(2×4) mixed-dimer phase of the bare GaP(001) surface, neutral As atom on P's site, lateral cell area of 2.36 nm² by r2SCAN+rVV10 => Bader charge of the As atom (in the top atomic layer) -0.61 e, Bader charge of the As atom (in the third atomic layer) -0.80 e, Bader charge of the As atom (in the fifth atomic layer) -0.77 e, Bader charge of the As atom (in the seventh atomic layer) -0.79 e
alpha-N₄Si₃, Si-site As (AsSi), Wyckoff 6c, CN = 4 (N), d_avg = 1.74 Å by r2SCAN meta-GGA (remark: this charge state isn't settled) => Bader charge of the As atom (defect charge -5) -0.52 e